At the hybrid DFT (HSE06) level, the W_Hf-N_O complex in ordered Hf₀.₅Zr₀.₅O₂ (space group Pc) (polar orthorhombic phase, Hf and Zr in alternate (001) planes, charge 0, spin 1/2, on the O site with 2 Hf and 1 Zr at a mean 2.11 Å, about C1 symmetry, nucleus: Zr with 7 O at 2.04 to 2.28 Å, 3.4 Å from the atom with the most spin) (remark: hardly checked against measurements for such a metal; the isotropic part is numerically unsure by about 3 MHz; the isotropic part lacks core polarization) shows an a_iso(⁹¹Zr) of -16.8 MHz.

At the rev-vdW-DF2 on r²SCAN+rVV10 geometries level, the reaction Se-Se + HBr → Se-Br + H-Se of one molecule with one Se-Se bond in GeSe₂ glass (at one 2.34 Å bond picked as typical, with the attacked Se bonded to 1 Se and 1 Ge, and the leaving Se to 1 Se and 1 Ge at an angle of 102° to the bond) (remark: not checked against measurements; a learned potential made the glass) shows a ΔE(free molecule + empty glass → pre-reaction complex) of -0.49 eV.

At the optB88-vdW//rev-vdW-DF2 level, the CH₂NH* → CHNH* + H* step on a η2-CuAl(001) slab with Al/Cu termination, Miller indices referred to axes b < c < a (remark: not checked against measurements) shows a reaction energy for separately adsorbed reactants and products of 0.43 eV.

According to PBEsol at r²SCAN's lattice, N_B in c-boron nitride (charge 0, C3v symmetry, atom: the defect's N, with 3 N as neighbours) has a highest local vibrational mode (LVM) frequency with only this atom allowed to move of 984 cm⁻¹.

At the r²SCAN+rVV10 level, the band of the Si-H stretch of SiH bonded to Ge and two Si (2 modes per cell) at the reacting site after the step Si2H6(g) → Si2H5* + H* (at two bonded surface atoms (bare Si and bare Ge)) on otherwise H-terminated Si(110) (1.3 nm² cell) (remark: the product may have lower forms) shows a mean harmonic wavenumber weighted by IR intensity of 2147 cm⁻¹, a Morse estimate of the anharmonic vibrational wave number of 2068 cm⁻¹ and a vibrational wavenumber in the harmonic approximation with hydrogen exchanged for deuterium of 1544 cm⁻¹.

According to HISS, C on Si's site near the interface of SiO2 on Si(001) (model 3) (3.6 Å into the Si from interface 1) (remark: one site in one model; shallow levels aren't counted) has a charge state stable for all Fermi levels in the Si band gap of 0.00 e.

According to collision-limit rate theory on CCSD(T)//ωB97X-D3(BJ), the gas-phase proton-transfer reaction RhCl₂F + HF → RhClF₂ + HCl (remark: the same calculation in ωB97M-V missed its lab check on rates; no saddle was found, and the real rate may be far lower; a large T1 diagnostic) has a base-10 logarithm of an upper limit to the limiting high-pressure rate constant k_∞ in cm³ molecule⁻¹ s⁻¹ at 100 °C of -16.8, a base-10 logarithm of an upper limit to the limiting high-pressure rate constant k_∞ in cm³ molecule⁻¹ s⁻¹ at 200 °C of -15.2, a base-10 logarithm of an upper limit to the limiting high-pressure rate constant k_∞ in cm³ molecule⁻¹ s⁻¹ at 300 °C of -14.2 and a base-10 logarithm of an upper limit to the limiting high-pressure rate constant k_∞ in cm³ molecule⁻¹ s⁻¹ at 400 °C of -13.5.

According to LDA on r²SCAN+rVV10 geometries, an unsupported (0001) nanosheet of 7 cation layers taken from the wurtzite polymorph of AlN (P6_3mc) (2×2 cell, with 3 × (OH⁻ added on the positive face and H⁺ added on the negative face), doped with 1 Y for Al per 33 Å² cell, dopants in the outermost cation layer at the polarization's negative face) (remark: the same calculation in r2SCAN+rVV10 missed its lab check; includes a lasting rearrangement of the host) has a segregation energy relative to the middle of the film (negative = favorable) of 0.086 eV per Y.

According to harmonic transition-state theory on RPBE//rev-vdW-DF2, RhCl(CO)₂* + Al* → Rh(CO)₂* + AlCl* on Rh(100) has a log10 of the forward rate constant in s⁻¹ at 200 °C, per site at unit coverages of 10.5, a log10 of the forward rate constant in s⁻¹ at 300 °C, per site at unit coverages of 10.9, a log10 of the forward rate constant in s⁻¹ at 400 °C, per site at unit coverages of 11.1 and a log10 of the reverse rate constant in s⁻¹ at 300 °C, per site at unit coverages of 1.6.

At the PBE0-D3(BJ)/SMD//B3LYP-D4 level, F⁻-induced cleavage of the Si-C bond of SiF₃-CF₃ in water (cluster model of an as-deposited or plasma-treated low-k film) (3 further explicit waters, etchant at 1 mol/L, associative path) (remark: this method missed its lab check; no saddle was found, so a constrained structure stands in for it) shows a Gibbs free energy change at 25 °C from the separated reactants to transition state 1 (Si-F bond-forming step) of 33.5 kJ/mol.

At the ωB97M-V/SMD//B3LYP-D4 with no outer waters level, aqueous [GeF(OH)(H2O)2] (seesaw, singlet) shows a Wiberg bond index (WBI) between Ge and F of 0.59, a Wiberg bond index (WBI) between Ge and the hydroxo ligand of 0.77, a WBI_min(Ge–OH2) of 0.21 and a max Wiberg BO for Ge–aqua bonds of 0.22.

At the ωB97X-D3(BJ) level, gaseous GaH2(hmds)⁻ (doublet, anion of: (bis(trimethylsilyl)amido)dihydridogallium) shows a Hirshfeld atomic charge of Ga of 0.01 e, a Hirshfeld partial charge of each terminal H ligand at the Ga center of -0.20 e, a summed Hirshfeld atomic charges of the bis(trimethylsilyl)amido ligand of -0.63 e, a Hirshfeld N_α − N_β for the Ga atom of 0.73, a Hirshfeld atomic spin population of each lone hydrogen atom on the central gallium of 0.07 and a Hirshfeld spin population on the bis(trimethylsilyl)amido ligand of 0.15.

At the DFT (r2SCAN) level, As_Al near the Al₂O₃/cation-terminated In₀.₅Ga₀.₅As(001) interface (5.8 Å into the amorphous Al2O3 from interface 1, the upper cation-terminated (001) face of In0.5Ga0.5As against Al2O3, at a site bonded to 5 O) (remark: one site in one model; one charge is only metastable; includes a wider rearrangement of the stack; not converged with the cell's size; the same calculation in HSE06 missed its lab check) shows an ε(+2/0) − E_VBM, In₀.₅Ga₀.₅As of -0.66 eV and an ε(+1/0) − E_VBM, In₀.₅Ga₀.₅As of -1.57 eV.

According to HSE06 ΔSCF on r²SCAN+rVV10 geometries, an N atom (bonded to 2 C, and to In of the surface) of intact adsorbed pyridine on bare (111) surface of cubic bixbyite In₂O₃ (coverage 0.56 per nm²) (remark: not checked against measurements) has a N 1s BE shift from N bonded to 2 C in gaseous pyridine of 0.62 eV.

According to PBEsol ΔSCF on r²SCAN+rVV10 geometries, a Cl atom (in AlCl2; bonded to Al, and to Ta of the surface) of the adsorbed product of the step AlCl3 → AlCl2* + Cl* on bare Ta(110) slab (coverage 0.81 per nm²) (remark: not checked against measurements; the product may have lower forms) has a Cl 2p3/2 binding energy shift relative to Cl bonded to Al in gas-phase AlCl₃ (work function of the adsorbate-free surface added) of -2.56 eV.

At the ωB97M-V/C-PCM//B3LYP-D4 level, Ge–Si bond oxidation by aqueous H₂O₂/HCl in the GeH(OH)₂-SiH₃ cluster model of SiGe (3 further explicit waters, etchant at 1 mol/L, its parts already together, multistep oxidation) (remark: this method missed its lab check; in ωB97M-V/SMD it lies below a neighboring minimum, so is no barrier from that side) shows a ΔG(separated reactants → TS1) for Si-O formation with 2 H transfers at 25 °C of 36.3 kJ/mol.